Simulation summary

With HSE06-D3(BJ)//r2SCAN+rVV10, we obtain for the reaction Hf* + 4 F* + 3 Hacac(g) → Hf vacancy + HfF(acac)3(g) + 3 HF(g) at a top Hf atom (originally bonded to 6 F) on HfOF₂ in the amorphous phase (simulation cell with a 1.39 nm² cross-section parallel to the surface) (remark: r2SCAN+rVV10 missed its lab check on which materials etch; one site of one small amorphous model) a ΔE_rxn per atom removed (overall reaction) of 2.30 eV.
With B2GP-PLYP-D3(BJ)//ωB97X-D3(BJ), we obtain for the gas-phase dissociative electron attachment e⁻ + Sc(NH2)(OEt)2 → Sc(OEt)2⁻ + NH2 (remark: not checked against measurements) an E_th (thermochemical, 0 K) of 3.60 eV.
With r2SCAN molecular dynamics, we obtain for the recoil ejection of Cu from the surface of (111)-oriented copper with 27.3 × 10¹⁴ hydrogen atoms/cm² added to its bare surface (outward kick perpendicular to the surface on the Cu atom (9 Cu-Cu plus 4 Cu-H surface bonds, 0.98 Å below the top atom), 0.66 nm² supercell at 0 K) (remark: not checked against measurements; may be off, as the trajectory didn't conserve energy well) an estimated final outward KE of escaped CuH following a recoil of 6.027 eV of 0.28 eV.
Calculations on HfOsP (P-62m) with r2SCAN+SOC (remark: not checked against measurements; the lattice has imaginary phonons at 295 K in one or more functionals) yield a combined area of the spin-up and spin-down Fermi surfaces of 16.2 Å⁻², a Fermi velocity averaged over the Fermi surface of 3.53 ×10⁵ m/s and an electronic density of states at the Fermi energy, N(E_F) of 0.527 states/(eV atom).